DFT results

At the r²SCAN level, BaZrGe₂O₇ (C2, No. 5) shows a frequency of the most intense IR-active phonon of 701 cm-1, an infrared intensity IIR of the strongest IR-active phonon of 1862 km/mol, a total IR intensity of 9791 km/mol and an ωLO,max of 872 cm-1.
According to r²SCAN, CaFe2O4-type BaLa₂O₄ has a frequency of the most intense IR-active phonon of 194 cm-1, an infrared intensity IIR of the strongest IR-active phonon of 1957 km/mol, a total IR intensity of 6266 km/mol and an ωLO,max of 549 cm-1.
According to r2SCAN+rVV10 and r2SCAN, SiSe2 (P21/c) has a frequency of the most intense IR-active phonon of 370 cm-1, an infrared intensity IIR of the strongest IR-active phonon of 309 km/mol, a total IR intensity of 817 km/mol and an ωLO,max of 495 cm-1.
According to r²SCAN, Li₂In₂SiS₆ (Cc, No. 9) has a frequency of the most intense IR-active phonon of 535 cm-1, an infrared intensity IIR of the strongest IR-active phonon of 528 km/mol, a total IR intensity of 4228 km/mol and an ωLO,max of 575 cm-1.
According to r2SCAN+U and HSE06, scheelite-type YCrO₄ has a frequency of the most intense IR-active phonon of 759 cm-1, an infrared intensity IIR of the strongest IR-active phonon of 3048 km/mol, a total IR intensity of 6449 km/mol and an ωLO,max of 918 cm-1.
At the r2SCAN+rVV10 and HSE06 level, CoPt₃O₈ (R3̄m, No. 166) shows a frequency of the most intense IR-active phonon of 522 cm-1, an infrared intensity IIR of the strongest IR-active phonon of 3776 km/mol, a total IR intensity of 7003 km/mol and an ωLO,max of 670 cm-1.
At the r²SCAN level, Sc₃Al₃C₂O₅ (P6₃/mmc, No. 194) shows a frequency of the most intense IR-active phonon of 618 cm-1, an infrared intensity IIR of the strongest IR-active phonon of 6221 km/mol, a total IR intensity of 17688 km/mol and an ωLO,max of 813 cm-1.
According to r²SCAN, K₂LiAlH₆ (R3̄m, No. 166) has a frequency of the most intense IR-active phonon of 773 cm-1, an infrared intensity IIR of the strongest IR-active phonon of 3267 km/mol, a total IR intensity of 14979 km/mol and an ωLO,max of 1449 cm-1.
At the r2SCAN+U and HSE06 level, FeSiP₃O₁₁ (R3̄c, No. 167) shows a frequency of the most intense IR-active phonon of 1187 cm-1, an infrared intensity IIR of the strongest IR-active phonon of 3135 km/mol, a total IR intensity of 14846 km/mol and an ωLO,max of 1331 cm-1.
According to r2SCAN+rVV10 and r2SCAN, SrBi₂Ta₂O₉ (Cmc2₁, No. 36) has a frequency of the most intense IR-active phonon of 605 cm-1, an infrared intensity IIR of the strongest IR-active phonon of 2908 km/mol, a total IR intensity of 21927 km/mol and an ωLO,max of 950 cm-1.
At the r2SCAN+U and HSE06 level, MgMnGa₂O₆ (R3, No. 146) shows a frequency of the most intense IR-active phonon of 516 cm-1, an infrared intensity IIR of the strongest IR-active phonon of 3369 km/mol, a total IR intensity of 7813 km/mol and an ωLO,max of 740 cm-1.
According to r2SCAN and HSE06, BiCu₂O₂(AsO₄) (Pnma, No. 62) has a frequency of the most intense IR-active phonon of 708 cm-1, an infrared intensity IIR of the strongest IR-active phonon of 993 km/mol, a total IR intensity of 6215 km/mol and an ωLO,max of 905 cm-1.